crystal & symmetry & theory & result \\
\hline
B2 IrAl & Pm-3m & r2SCAN & Ir-5d N(E$_{F}$) per eV per Ir atom 0.28; Al-3p N(E$_{F}$) per eV per Al atom 0.063 \\
CsF3 & R-3m & r2SCAN & nearest-neighbour spacing d(F–F) 1.72 Å; minimum cesium–fluorine bond distance d$_{min}$ 2.95 Å \\
AgCa$_{3}$Ga$_{2}$ & P4/mmm & r2SCAN & Ca-3d N(E$_{F}$) per eV per Ca atom 0.38; Ag-4d N(E$_{F}$) per eV per Ag atom 0.026; Ga-4s N(E$_{F}$) per eV per Ga atom 0.036; Ga-4p N(E$_{F}$) per eV per Ga atom 0.53 \\
BiNa$_{2}$PuS$_{4}$ & P2/m & r2SCAN & electron effective mass m* 25.00 mₑ \\
CaLaRh$_{2}$ & P4/mmm & r2SCAN & real permittivity ε′ at 633 nm -3.3; imaginary part of the dielectric constant at a wavelength of 633 nm 15 \\
Ca$_{2}$NbO$_{6}$Ti & P2$_{1}$/m & r²SCAN+U & G-modulus 88.5 GPa; Young's modulus E 226 GPa; transverse contraction ratio 0.27; D$_{calc}$ 4.43 g/cm^3; B 166 GPa; Ranganathan–Ostoja-Starzewski anisotropy index 0.15 \\
PuIClF & R3m & r²SCAN+rVV10 shifted to the HSE06 gap & RI (long-wavelength limit) 1.96; electronic part of the relative permittivity (ε$_{el}$) 3.83; n at 589 nm 2.02; long-wavelength birefringence 0.011; optical anisotropy Δn (589 nm) 0.025; direct optical absorption onset E$_{onset}$ at 1 μm⁻¹ 2.73 eV \\
BaCoO$_{5}$Ru & P-1 & r²SCAN+U & spin splitting between the valence band edges 0.73 eV; conduction band edge splitting ΔE$_{c}$ between spin channels 0.29 eV \\
LiGa(NH2)4 & P21/c & r²SCAN+rVV10 & G-modulus 10.5 GPa; Young's modulus E 26.7 GPa; transverse contraction ratio 0.27; D$_{calc}$ 2.01 g/cm^3; B 18.4 GPa; Ranganathan–Ostoja-Starzewski anisotropy index 1.2 \\
P$_{4}$Ti & C2/c & r2SCAN & EFG V$_{zz}$ (Ti) 2.15 ×10²¹ V/m²; titanium electric field gradient (EFG) asymmetry parameter 0.29; magnitude of the Ti quadrupole coupling constant 12.8 MHz; highest Ti NQR frequency 2.73 MHz \\
Cl$_{4}$MnTl & Cccm & r²SCAN+U+rVV10 & size of the spin moment per manganese atom with spin-orbit interaction included 3.75 μB \\
Ca2Cu2Au & C2/m & r2SCAN & mean atoms-in-molecules (AIM) charge on Ca 1.36 e; mean atoms-in-molecules (AIM) charge on Cu -0.74 e; mean atoms-in-molecules (AIM) charge on Au -1.25 e \\
C$_{10}$H$_{10}$Br$_{2}$N$_{2}$O$_{3}$ & P-1 & r²SCAN+rVV10 shifted to the HSE06 gap & direct optical absorption onset E$_{onset}$ at 1 μm⁻¹ 4.29 eV; theoretical energy difference ΔE (absorption onset minus band gap) 0.16 eV; direct optical absorption onset E$_{onset}$ at 10 μm⁻¹ 4.29 eV; direct optical absorption coefficient α at λ = 589 nm 0.00 per μm; theoretical maximum power conversion efficiency of a 0.5 μm thick solar cell from direct absorption 0.0 % \\
Br$_{2}$HgPb & R-3m & r²SCAN+rVV10 & energy above the hull (EAH) 132 meV per atom; E$_{coh}$ per atom 2.36 eV atom⁻¹; D$_{calc}$ 6.43 g/cm^3; heat of formation with spin-orbit effects included -0.568 eV atom⁻¹ \\
AuCuTiZr & P4mm & r2SCAN & Zr-4d N(E$_{F}$) per eV per Zr atom 0.66; Ti-3d N(E$_{F}$) per eV per Ti atom 0.84; Cu-3d N(E$_{F}$) per eV per Cu atom 0.052; Au-5d N(E$_{F}$) per eV per Au atom 0.058 \\
CCr$_{2}$Sc$_{2}$Si$_{2}$ & C2/m & r2SCAN & D$_{calc}$ 4.29 g/cm^3 \\
C$_{6}$H$_{8}$N$_{4}$O$_{4}$ & Cc & r²SCAN+rVV10 & effective mass of electrons at an angle of 2° to the crystallographic c axis 4.2 mₑ; effective mass of electrons at an angle of 2° to the normal of the (100) plane 16 mₑ \\
Ba$_{3}$Br$_{2}$P & Fddd & r²SCAN+rVV10 & mean atomic volume 35.8 Å³ per atom \\
Co$_{3}$ZnZr$_{2}$ & R-3m & r2SCAN & interband imaginary permittivity ε″ at 0.5 eV 73; interband imaginary permittivity ε″ at 0.75 eV 49; interband imaginary permittivity ε″ at 1 eV 41; interband imaginary permittivity ε″ at 1.25 eV 38; interband imaginary permittivity ε″ at 1.5 eV 33; interband imaginary permittivity ε″ at 2 eV 23 \\
β-AlNaO$_{2}$ & - & r2SCAN & bulk modulus B 88 GPa \\
GeNa$_{2}$O$_{6}$Rh$_{2}$ & C2/m & r2SCAN & O 2p electron count per atom (filled states) 5.0; occupied O 2p band center relative to the valence band maximum -4.25 eV \\
Y6PN2S3 & C2/m & r2SCAN & bare plasma frequency ω$_{pl}$ 3.31 eV; rms band velocity at the Fermi level 5.29 ×10⁵ m/s; ρλ 25.4 ×10⁻¹⁶ Ω m²; minimum plasma energy ħω_p 3.02 eV; max. plasma freq. 3.51 eV; electrical resistivity times electron mean free path (ρ·λ) for transport along the best axis 22.1 ×10⁻¹⁶ Ω m² \\
GeIr$_{2}$Y$_{5}$ & I4/mcm & r2SCAN & interband imaginary permittivity ε″ at 0.5 eV 66; interband imaginary permittivity ε″ at 0.75 eV 43; interband imaginary permittivity ε″ at 1 eV 28; interband imaginary permittivity ε″ at 1.25 eV 23; interband imaginary permittivity ε″ at 1.5 eV 23; interband imaginary permittivity ε″ at 2 eV 19 \\
NaScB$_{14}$ & Imma, #74 & r²SCAN + SOC & spin-orbit-induced spin splitting in the valence band 0.00 meV; k-linear spin-splitting coefficient of the valence band 0.00 eV Å; spin-orbit-induced spin splitting in the conduction band 0.00 meV; CB spin-splitting coefficient α 0.00 eV Å \\
Bi$_{2}$CaK$_{2}$Yb & P-4m2 & r²SCAN+rVV10 & electron DOS mass m$_{de}$ 0.45 mₑ; N$_{c}$ at 300 K 7.7e+18 cm⁻³; energy separation between the two lowest conduction bands 0.83 eV; E(VB) − E(VB−1) 0.00 eV \\
AuMg$_{11}$Y & C2/m & r2SCAN & reflectivity at 450 nm 77 %; reflectivity at 550 nm 74 %; reflectivity at 633 nm 73 %; reflectivity at 650 nm 74 % \\
Br$_{8}$Ce$_{2}$In & C2/m & r²SCAN+U & magnetic moment 0.00 Bohr magnetons per atom \\
Ag$_{5}$AlAu$_{2}$ & Pbam & r2SCAN & unscreened Drude plasma energy 6.93 eV; minimum unscreened plasma energy over polarizations 6.44 eV; localized surface plasmon resonance quality factor −ε$_{1}$/ε$_{2}$ at 633 nm 2.0; solar absorptance α$_{s}$ (opaque) 16 %; daylight transmission at 10 nm thickness 38 %; hyperbolic bandwidth 0.00 eV \\
AgCl$_{9}$K$_{3}$Mg$_{2}$ & C2/m & HSE06 & theoretical E$_{g}$ (direct) 0.96 eV \\
CoGaIn$_{2}$La$_{6}$ & R-3 & r2SCAN & La 5d electron count per atom (filled states) 2.3; band center ε_5d − E$_{F}$ of occupied La states -1.45 eV; La 4f electron count per atom (filled states) 0.1; band center ε_4f − E$_{F}$ of occupied La states -1.03 eV; Co 3d electron count per atom (filled states) 7.7; band center ε_3d − E$_{F}$ of occupied Co states -2.21 eV \\
AgLaZn$_{2}$ & Pnma & r2SCAN & resistivity × MFP, worst axis 22.3 ×10⁻¹⁶ Ω m² \\
AlAsV$_{6}$ & Pm-3 & r2SCAN & As 4p electron count per atom (filled states) 3.8; band center ε_4p − E$_{F}$ of occupied As states -4.72 eV \\